Calculated properties

zinc-blende InP (F-43m), -0.5% uniaxial strain along [110] by SevenNet-0+D3(BJ) (machine-learned potential) -> energy relative to the unstrained cell 0.150 meV/atom, uniaxial stress, positive in tension -0.377 GPa
ordered Hf0.25Ti0.75O2 (Cm, No. 8), (001) in-plane biaxial strain of -3.6% by PET-MAD-S 1.6+D3(BJ) (machine-learned potential) -> energy relative to the unstrained cell 35.13 meV/atom, mean in-plane stress, positive in tension -12.26 GPa
Sr2GaNbO6 (P4/mmm, No. 123), under +3.6% shear between [100] and [001] by PW91 -> energy relative to the unstrained cell 4.411 meV/atom, shear stress 3.017 GPa
HgV2P4O14 (P-1, No. 2), (010) in-plane biaxial strain of -3% by DFT (PBE) (remark: doubtful) -> energy relative to the unstrained cell 9.358 meV/atom, mean in-plane stress, positive in tension -3.488 GPa
MnFe2Co4Ni5 (Pmm2), +1.6% biaxial strain in the (001) plane, other dimensions held by MACE-MPA-0 (machine-learned potential) -> energy relative to the unstrained cell 6.395 meV/atom, mean in-plane stress, positive in tension 5.508 GPa
zincblende zinc monoselenide, (001) in-plane biaxial strain of +1% by RPBE+D3 -> energy relative to the unstrained cell 0.787 meV/atom, mean in-plane stress, positive in tension 0.647 GPa
magnesium monoxide (MgO) (Pm-3n, No. 223), (001)-plane biaxial strain: -3%, cell clamped out of plane by rigid-ion Morse (force field) -> energy relative to the unstrained cell 20.16 meV/atom, mean in-plane stress, positive in tension -7.675 GPa
Mo3InTe3 (P6_3/m, No. 176), (0001) in-plane biaxial strain of -1.5% by PET-OMAD-S (machine-learned potential) -> energy relative to the unstrained cell 1.557 meV/atom, mean in-plane stress, positive in tension -0.781 GPa